First-principles data

1. rock-salt ZrC [Fm-3m], O substituting for C, 1 in 16: LDA N(E) within ~0.4 eV of E$_F$ 0.190 states/eV per atom
2. triclinic ordered In$_{0.75}$Ga$_{0.25}$Te [P$\bar{1}$], cadmium substituting for indium (Cd$_\text{In}$) (site 1 of 2), 1 out of 12: r²SCAN length of lattice vector a 4.355 Å, b-axis length 7.487 Å, c lattice constant 7.520 Å, ⟨d$_{NN}$⟩ (dopant site, 6-fold coordination) 3.055 Å, volume change per atom -0.528 %
3. orthorhombic Hf$_3$C$_2$N (0 0 1) surface [Immm], t$_{film}$ = 19.4 Å: GGA-PBE work function 3.79 eV
4. Ti4N4SO [Cm]: GGA-PBEsol (remark: doubtful: the cell and its end members may not have kept one structure) alloy formation enthalpy from the Cmc21 parent compounds Ti$_2$N$_2$O and Ti$_2$N$_2$S 3.342 meV/atom
5. tetragonal RuNiSi$_2$ (1 1 0) surface [P4/mmm], t$_{film}$ = 6.2 Å: r²SCAN (remark: doubtful: it includes the strain energy of another functional's geometry) E$_{surf}$ 1.10 J/m^2
6. CuPt-ordered In$_{0.5}$Al$_{0.5}$P [R3m], tin substituting for indium (Sn$_\text{In}$), 1 out of 13: GGA-PBE length of lattice vector a 4.045 Å, c lattice constant 19.97 Å, ⟨d$_{NN}$⟩ (dopant site, 4-fold coordination) 2.554 Å, volume change per atom 0.320 %
7. monoclinic Co$_3$NiSi$_2$ (0 1 0) surface [P2$_1$/m], t$_{film}$ = 3.7 Å: revPBE N(E) within ~0.2 eV of E$_F$ 1.540 states/eV per atom
8. orthorhombic CdHg$_3$I$_3$Br$_5$ [Pmm2]: PBE+D3(BJ) E$_{form}$ -0.68 eV atom⁻¹
9. tetragonal TiNbCN (1 1 0) surface [P4/mmm], t$_{film}$ = 6.6 Å: WC (remark: doubtful: it includes the strain energy of another functional's geometry) E$_{surf}$ 1.68 J/m^2
10. rhombohedral ordered In$_{0.5}$Ga$_{0.5}$Se [R3m]: PBE+D3(BJ) volume 26.6 Å^3/atom
11. lautite (CuAsS) [Pnma], (010) surface, 5.7 Å film: GGA-PBE ionization energy 4.93 eV
12. Sr2GaVO6 [Fm-3m], Cl substituting for O, 1 in 24: optB88-vdW computed largest eigenvalue gap in the neighborhood of the Fermi level 1.050 eV, computed E$_{gap}$ (HOMO-LUMO) 0.051 eV
13. InAlAsP [Pmm2], neutral Al-on-As antisite, 32-atom cell, from the pure elements: r²SCAN (remark: doubtful: it includes the strain energy of another functional's geometry) ΔE$_f$ 3.47 eV
14. Al4PAs3 [Cm], (010) surface, 9.9 Å film: LDA (remark: doubtful: it includes the strain energy of another functional's geometry) E$_{surf}$ 0.85 J/m^2
15. hexagonal Zr$_3$MoN$_4$ (11$\bar{2}$0) surface [P$\bar{6}$m2], t$_{film}$ = 7.8 Å: GGA-PBE work function 3.65 eV
16. IrO2 [P42/mnm], Sb substituting for Ir, 25% Sb: LDA (remark: doubtful: the average over energy may be far from the value at the Fermi level itself, and can even change the other way) N(E) within ~0.4 eV of E$_F$ 0.390 states/eV per atom
17. monoclinic Zr$_3$Ti$_2$VC$_6$ [C2/m]: GGA-PBE length of lattice vector a 5.518 Å, b-axis length 9.561 Å, c lattice constant 5.496 Å, crystallographic density D$_x$ 5.986 g/cm³, mean nearest-neighbor separation 2.210 Å, β (conventional cell) 109.6 deg
18. AuPdSn2 [P-3m1], (11-20) surface, 6.3 Å film: GGA-PBEsol N(E) within ~0.2 eV of E$_F$ 0.460 states/eV per atom
19. trigonal CaAlAs (11$\bar{2}$0) surface [P3m1], t$_{film}$ = 9.9 Å: GGA-PBEsol mean nearest-neighbor separation 2.658 Å, distance between the top and bottom atomic planes of the slab 8.155 Å, shortest nearest-neighbor distance 2.489 Å
20. monoclinic AuAg$_3$ (0 0 1) surface [C2/m], t$_{film}$ = 9.8 Å: MACE-MPA-0 (machine-learned potential) E$_{surf}$ 0.78 J/m^2
21. GeSb2SeTe3 [R3m], P substituting for Se, under -1.5% of biaxial strain in the (0001) plane (on the ordered crystal's own axes), 1 in 4: rVV10 length of lattice vector a 4.225 Å, c lattice constant 41.61 Å, ⟨d$_{NN}$⟩ (dopant site, 3-fold coordination) 2.712 Å, volume change per atom -0.842 %
22. Ti3MoCN [C2]: r²SCAN volume 12.8 Å^3/atom
23. rhombohedral ordered PbS$_{0.8}$Se$_{0.2}$ (11$\bar{2}$0) surface [R$\bar{3}$m], t$_{film}$ = 6.3 Å: MS2 (remark: doubtful: it includes the strain energy of another functional's geometry) E$_{surf}$ 0.63 J/m^2
24. triclinic silver manganese phosphate [P$\bar{1}$], tin substituting for phosphorus (Sn$_\text{P}$) (site 1 of 2), 1 out of 4: r²SCAN (remark: doubtful) substitutional energy 4.19 eV
25. monoclinic HfZrSe$_2$Te$_2$ [P2/m]: PBE+D3(BJ) length of lattice vector a 6.421 Å, b-axis length 3.755 Å, c lattice constant 6.592 Å, crystallographic density D$_x$ 7.138 g/cm³, mean nearest-neighbor separation 2.741 Å, β (conventional cell) 91.72 deg
26. Al2GaP2As [Imm2], (010) surface, 5.9 Å film: GGA-PBE ionization energy 5.29 eV
27. orthorhombic PdPt$_5$Ge$_3$ (0 1 0) surface [Amm2], t$_{film}$ = 11.8 Å: GGA-PBEsol E$_{surf}$ 1.59 J/m^2
28. TaNbC2 [P-6m2], W substituting for Nb, 1 in 8: r²SCAN+SOC N(E) within ~0.4 eV of E$_F$ 0.380 states/eV per atom
29. trigonal vanadium disilicide [P3$_1$12], bismuth substituting for silicon (Bi$_\text{Si}$), 1 out of 18: GGA-PBE N(E) within ~0.4 eV of E$_F$ 0.485 states/eV per atom
30. tetragonal Ti$_2$ZrCN$_2$ [I4/mmm], vanadium substituting for titanium, 1 out of 10: GGA-PBEsol length of lattice vector a 3.115 Å, c lattice constant 12.95 Å, ⟨d$_{NN}$⟩ (dopant site, 6-fold coordination) 2.173 Å, volume change per atom -0.423 %
31. trigonal Al$_3$AsSb$_2$ [P3m1]: r²SCAN computed largest eigenvalue gap in the neighborhood of the Fermi level 0.657 eV, computed E$_{gap}$ (HOMO-LUMO) 0.657 eV
32. α-plumbous oxide [P4/nmm], two-dimensional structure, layer count 2: r²SCAN+rVV10 electron affinity (EA) 2.16 eV